Calculated properties

[DD-PBE0] fluorine-on-oxygen substitutional defect in InGaZnO₄ (amorphous, low density, 4.75 g/cm³), O site with d(O–Ga) = 1.80 Å and d(O–Zn) = 1.91, 2.10 Å in the defect-free cell (remark: a learned potential made the glass; not checked against measurements; one site in one model): Fermi level, counted upwards from the conduction band minimum, at which the ion takes two electrons and parts into a neutral O vacancy and a distant ion (charge +1) = -0.49 eV